Calculated properties

Formula	Case	Functional	Remark	Result
H interstitial near the m-HfO₂(001)/a-SiO₂ interface	1.6 Å deep in the amorphous SiO₂ measured from interface #1, number of bonds: 1 to O for charge +1 e, 1 to Si for charge -1 e	HSE06	one site in one model	total spin moment in charge state +1 0.00 Bohr magnetons; closest-neighbor bond length of the H atom, to O, charge state +1 0.963 Å; IAO partial charge on H (charge state +1) 0.41 e
an O vacancy near the interface of nitrided SiO2 on the polar faces of 4H-SiC	2.3 Å into the amorphous SiO2 from interface 2, the C face, (000-1), of 4H-SiC against nitrided SiO2, at a site bonded to 2 Si	HSE06	one site in one model	total spin moment in charge state +1 1 Bohr magnetons; closest Si–Si distance across the vacancy at charge +1 4.04 Å; maximum on-site spin moment from Hirshfeld partitioning, on Si, charge state +1 0.62 Bohr magnetons
defect complex of an oxygen vacancy and an added nitrogen atom near the a-Al₂O₃/a-InGaZnO₄ heterointerface	0.7 Å from interface 2 on the amorphous InGaZnO₄ side	HSE06	one site in one model	total spin moment in charge state 0 1 Bohr magnetons; closest-neighbor bond length of the N atom, to Al, charge state 0 1.827 Å; IAO partial charge on N (charge state 0) -0.70 e; maximum on-site spin moment from Hirshfeld partitioning, on N, charge state 0 0.75 Bohr magnetons
W-site Au in free-standing 2H-WS₂ single layer	-	HSE06	such sites, shapes and spins missed their lab check	total spin magnetisation (q = +1) 0.0 Bohr magnetons; nearest-neighbor Au–S distance in charge state +1 2.37 Å; Bader charge of the Au atom in charge state +1 0.19 e; total spin magnetisation (q = 0) 1 Bohr magnetons; nearest-neighbor Au–S distance in charge state 0 2.38 Å; Bader charge of the Au atom in charge state 0 0.18 e
single neon atom on an unsupported h-BN monolayer missing one nitrogen atom	the relaxed defect's two sides differ, and one is called the upper, in its physisorption well on the upper side	RPBE-D3(0) on r²SCAN+rVV10 geometries	-	total magnetization 1 Bohr magnetons
an O vacancy near the interface of Si4O5N2 on Si(001)	0.6 Å into the Si from interface 2, at a site bonded to 2 Si	HSE06	one site in one model	total spin moment in charge state 0 0.00 Bohr magnetons; closest Si–Si distance across the vacancy at charge 0 2.38 Å
an O vacancy with added F near the interface of amorphous SiO2 on amorphous InGaZnO4 (model 2)	5.7 Å into the amorphous SiO2 from interface 2	HSE06	one site in one model	total spin moment in charge state 0 1 Bohr magnetons; closest-neighbor bond length of the F atom, to Si, charge state 0 1.572 Å; IAO partial charge on F (charge state 0) -0.54 e; maximum on-site spin moment from Hirshfeld partitioning, on Si, charge state 0 0.59 Bohr magnetons
interstitial H near the a-HfO₂/a-In₃GaZn₂O₈ interface	6.3 Å deep in the amorphous In₃GaZn₂O₈ measured from interface #1, number of bonds: 1 to O for charge +1 e, 2 to In for charge -1 e	HSE06	one site in one model; its depth differs with its charge	total spin moment in charge state -1 0.00 Bohr magnetons; closest-neighbor bond length of the H atom, to In, charge state -1 1.759 Å; IAO partial charge on H (charge state -1) -0.20 e
Cl on S's site in free-standing monolayer 2H-MoS2	-	HSE06	the spin is unsure; such sites, shapes and spins missed their lab check	total spin magnetisation (q = -1) 2 Bohr magnetons
O-vacancy defect near the interface of an amorphous HfO₂ film on amorphous InGaZn₄O₇	site with 1 Ga and 3 Zn neighbors in amorphous InGaZn₄O₇, 2.9 Å away from interface 2	HSE06	one site in one model	total spin moment in charge state +2 0.00 Bohr magnetons; closest Zn–Zn distance across the vacancy at charge +2 3.45 Å
Al replacing In, plus added H, near the interface of an amorphous HfO₂ layer on amorphous In₂O₃	3.0 Å from interface 1 on the amorphous In₂O₃ side	HSE06	one site in one model	total spin moment in charge state +1 0.00 Bohr magnetons
defect complex of an oxygen vacancy and an added sulfur atom near the a-Al₂O₃/a-InGaZn₄O₇ heterointerface	0.2 Å from interface 1 on the amorphous Al₂O₃ side	HSE06	one site in one model	total spin moment in charge state +1 1 Bohr magnetons; closest-neighbor bond length of the S atom, to Zn, charge state +1 2.268 Å; IAO partial charge on S (charge state +1) -0.40 e; maximum on-site spin moment from Hirshfeld partitioning, on S, charge state +1 0.38 Bohr magnetons
an O vacancy near the interface of amorphous Hf0.5Zr0.5O2 on amorphous SiO2	0.3 Å into the amorphous Hf0.5Zr0.5O2 from interface 1, at a site bonded to 1 Si + 1 Zr	HSE06	one site in one model	total spin moment in charge state 0 0.00 Bohr magnetons; shortest Si–Zr separation across the vacancy, charge state 0 2.88 Å
O₂/SiO₂ (single molecule on a pristine free-standing hexagonal bilayer)	transition-state structure for through-plane transport	rev-vdW-DF2 on r²SCAN+rVV10 geometries	-	total magnetization 2 Bohr magnetons
interstitial H near the a-Al₂O₃/a-InGa₃Zn₂O₈ interface	0.6 Å deep in the amorphous InGa₃Zn₂O₈ measured from interface #1, number of bonds: 1 to O for charge +1 e, 1 to Zn for charge -1 e	HSE06	one site in one model	total spin moment in charge state -1 0.00 Bohr magnetons; closest-neighbor bond length of the H atom, to Zn, charge state -1 1.685 Å; IAO partial charge on H (charge state -1) -0.45 e
O-vacancy defect near the interface of an amorphous ZrO₂ film on amorphous Al₂O₃	within a-Al₂O₃, 5.2 Å beyond interface 2, first shell of 3 Al	HSE06	one site in one model	total spin moment in charge state 0 0.00 Bohr magnetons; closest Al–Al distance across the vacancy at charge 0 2.62 Å